Calculations on Ba2CaMgZn2Se6 (C2/m, #12) with PET-OMat-S (machine-learned potential) (remark: doubtful: the cell and its end members may not have kept one structure) yield an energy relative to the composition-weighted average of BaCaZnSe3 and BaMgZnSe3 in their Cmcm forms of -0.286 meV per atom.